First-principles data

- magnesium carbodiimide (MgCN2) [P63/mmc, #194], indium on the magnesium site (In_Mg), 1 in every 18 substituted: DFT-HSE06 theoretical maximum gap around the Fermi energy 3.333 eV, theoretical highest occupied to lowest unoccupied eigenvalue gap 0.000 eV
- Pd3Cu [Pm-3m]: PET-OMAD-S (machine-learned potential) Hill-averaged shear modulus GH 48.31 GPa, Young's modulus (Voigt–Reuss–Hill average) 133.0 GPa, c11 212.3 GPa, c12 163.8 GPa, c44 76.39 GPa, ν (Hill average) 0.377
- ScZr4 [C2/m, #12], niobium on the zirconium site (Nb_Zr), 1 in every 24 substituted: MS-B86bl (remark: doubtful: it includes the strain energy of another functional's geometry) energy of substitution 0.51 eV
- Ca3Mg2Ag [P4/mmm, #123], (110) facet, 7.9 Å thick film: r2SCAN+D3(BJ) work function φ 3.00 eV